Simulation summary

r2SCAN run on monoclinic Ga3Al2As3P2 [Cm, monoclinic], [001]–[010] shear strain: +0.75% (remark: without LO-TO splitting) finished: highest Γ-point phonon frequency = 432 cm^-1
r2SCAN run on tetragonal V2AuCu [P4mm, tetragonal] (remark: doubtful) finished: ρab (phonon-limited, 300 K) = 69.96 μΩ-cm, c-axis resistivity due to electron-phonon scattering at 300 K = 117.7 μΩ-cm, electron-phonon coupling constant λ = 1.466, electron mean free path at 300 K = 1.311 nm
OFR2 run on orthorhombic Ti2Fe [Cmcm, orthorhombic] finished: electronic density of states near the Fermi level (within about 0.2 eV) = 0.728 states/eV per atom
PBEsol run on Li2MgHgF6 [R3] finished: heat of formation = -2.6 eV atom⁻¹
SevenNet-0 (machine-learned potential) run on BeZnCdTe3 [Cc] finished: polycrystalline shear modulus in the Voigt-Reuss-Hill approximation = 13.31 GPa, VRH-averaged elastic modulus E = 36.21 GPa, largest normal-mode wavenumber at the simulation cell's Brillouin-zone center = 419.7 cm^-1, mixing energy relative to BeCd2Te3 and BeZn2Te3 in the Cc structure = 1.651 meV per atom, Poisson's ratio (Hill) = 0.360, longitudinal sound speed in the polycrystalline material = 3.346 km s⁻¹
PET-OMat-S (machine-learned potential) run on ZrHfPt [P4/nmm] finished: B0 = 144 GPa
PBEsol+DMFT run on orthorhombic iron monoboride [Cmcm, orthorhombic] finished: largest screened d-shell local moment in the paramagnetic phase = 0.983 μB, largest instantaneous d-shell moment m_inst = 1.926 μB, quasi-particle mass in units of the bare band mass = 2.746
PET-MAD-S 1.6 (machine-learned potential) run on cubic NaKTe [F-43m, cubic] (remark: without LO-TO splitting) finished: highest Γ-point phonon frequency = 139 cm^-1